Calculated properties

triclinic As2OS2 (space group P1), neutral O-site vacancy (site 2 of 2), 30-atom cell, chemical potentials of the pure elements | HSE06+D3(BJ) (remark: doubtful: it includes the strain energy of another functional's geometry) | defect formation energy: 2.69 eV
orthorhombic VPd2Cu (space group Cmmm) | r²SCAN | lattice constant a: 3.868 Å | lattice constant b: 3.875 Å | lattice constant c: 7.273 Å | density: 9.972 g/cm³ | mean distance to the nearest neighbour: 2.653 Å | mean distance from Cu to its 12 nearest neighbours: 2.682 Å
Y4NbN5 (space group I4) | r²SCAN | density of states within about 0.2 eV of the Fermi level: 0.282 states/eV per atom
cubic MgTiIrRh (space group F-43m), neutral Ir-site vacancy, 32-atom cell, chemical potentials of the pure elements | HSE06 (remark: doubtful: it includes the strain energy of another functional's geometry) | defect formation energy: 3.33 eV
Fe3Ge (space group Pm-3m), Mn substituting for Fe, 1 in 24 | r²SCAN | density of states within about 0.4 eV of the Fermi level: 0.480 states/eV per atom | spin polarisation near the Fermi level: -2.37 % | net spin moment of the cell: 62.21 μB | largest spin moment on one atom: 3.085 μB
triclinic SrPS4 (space group P-1) | PET-MAD-S 1.6 (machine-learned potential) (remark: without LO-TO splitting) | top optical phonon: 608 cm⁻¹
trigonal Sn2GeS3Se3 (space group P3m1), neutral Sn self-interstitial, periodic cell with 36 atoms | optB88-vdW | calculated gap between filled and empty levels: 0.000 eV
orthorhombic Zr3AlN(110) surface (space group Cmcm), 9.6 Å thick | BEEF-vdW | work function: 3.47 eV
rhombohedral Sb4Te3 (space group R-3m), Sb-site Fe (site 2 of 4), substituted fraction x = 1/32 | rVV10 | substitution energy: 1.07 eV
zircon-type lutetium orthovanadate (space group I41/amd), Lu-site La, substituted fraction x = 1/6 | GGA-PBEsol | lattice constant a: 7.082 Å | lattice constant c: 6.225 Å | mean distance from the doped site to its 8 nearest neighbours: 2.427 Å | change in volume per atom: 2.981 %
cubic Ba2SrCa (space group F-43m) | OFR2 (remark: doubtful: it includes the strain energy of another functional's geometry) | energy of formation: 0.02 eV per atom
rhombohedral Ti2WNb2C5 (space group R3m), Nb-site Sn (site 2 of 2), substituted fraction x = 1/8 | optB88-vdW (remark: doubtful: the cells may differ in a second way, such as a distortion that only some of them made, so their differences needn't come from the stated change) | density of states within about 0.4 eV of the Fermi level: 0.319 states/eV per atom
tetragonal OsAl2(001) surface (space group I4/mmm), 12.4 Å thick | rSCAN | surface energy: 2.11 J/m²
monoclinic Mg3ScAlSiO8 (space group Cm) | GGA-PBEsol | mean electron mass: 0.41 electron masses
rhombohedral Al6C3N2 (space group R-3m), C-site Se (6-fold site), substituted fraction x = 1/12 | SevenNet-l3i5 (machine-learned potential) | substitution energy: 1.98 eV
trigonal Mo2CrRuN4(10-10) surface (space group P-3m1), 7.3 Å thick | r²SCAN | net moment: 0.31 μB per atom